First-principles data

r2SCAN gives silver at the copper position (AgCu) in NiCuYBaO₅ (P4mm) (on 1 of 4 sublattice sites) an electronic density of states near the Fermi level (within about 0.4 eV) of 0.271 states/eV per atom, a spin polarization near the Fermi level of 50.38 %, a total spin magnetic moment of the cell of 3.685 Bohr magnetons and a maximum spin magnetic moment on a single atom of 1.146 Bohr magnetons.

r2SCAN gives PbSbO2I (P21/m) a me* of 0.72 m_e.

PBEsol predicts that a neutral Cs vacancy in Cs2ThCl6 (P-3m1) (27-atom cell) (remark: doubtful: the moment doesn't fit the electron count, so bands are partly filled on this k-mesh) has a calculated maximum gap around the Fermi energy of 4.769 eV and a calculated energy gap between occupied and unoccupied states of 0.000 eV.

PBEsol predicts that neutral hydrogen in an interstitial position (Hᵢ) in InBaLiCl₆ (P312) (27-atom supercell, referenced to the pure elements) has an E_f of 1.50 eV.